crystal & symmetry & case & functional & wave-like tunneling fraction of the lattice thermal conductivity at 300 K from the Boltzmann transport equation in r2SCAN with the mass of one element altered [%] & Γ$_{4ph}$/Γ$_{total}$ of heat-carrying phonons at 300 K (r2SCAN, BTE, mass of one element changed) [%] & phonon mean free path at 50% cumulative lattice thermal conductivity at 300 K (BTE, r2SCAN, one element's mass changed) [nm] & r2SCAN phonon thermal conductivity in the a direction at 300 K from Boltzmann transport theory with one element's mass artificially altered [W/(m·K)] & κ$_{L}$ along b at 300 K (r2SCAN, phonon BTE, modified mass for one element) [W/(m·K)] & r²SCAN Boltzmann transport lattice thermal conductivity κ$_{lat}$ along c at 300 K with an artificial mass for one element [W/(m·K)] \\
\hline
LiPmTe$_{2}$ & P3m1 & temperature: 300, mass of: Li, mass: 23.0 & Boltzmann equation in r2SCAN, with Li's mass set to 23 & 1.66 & 11.4 & 37.1 & 3.71 & 3.71 & 1.57 \\